DFT results

Within PBEsol, D022 VNi₃ (r2SCAN structure) is found to have a mean Fermi velocity vF of 3.53 ×10⁵ m/s.
gaseous Ir(dmae)⁻ (quartet, anion of: (2-dimethylaminoethoxo)iridium) was studied in r2SCAN-D4//ωB97X-D3(BJ) (remark: a ground state's spin is unsure), where its electronic energy of the S = 1/2 state relative to the S = 3/2 state equals 0.21 eV.
MgO (magnesium oxide) (#225) (in shear on (110) along [001], other stresses relaxed) was studied in r2SCAN (remark: this method missed its lab check; in r2SCAN an instability sets in before the peak), where its theoretical strength in shear τth (first local maximum of the Cauchy stress) equals 45.2 GPa and its ratio of ideal shear strength to shear modulus equals 0.284.
The reaction SiMe3(NMe2) → SiMe3* + NMe2* (SiMe3(NMe2) = (dimethylamino)trimethylsilane) on clean iridium (111) surface (1.02 nm² cell) was studied in RPBE//r2SCAN+rVV10 (remark: not checked against measurements; a structure isn't fully relaxed), where its reaction energy before product desorption, relative to the separated reactants, with the surface annealed equals 0.52 eV.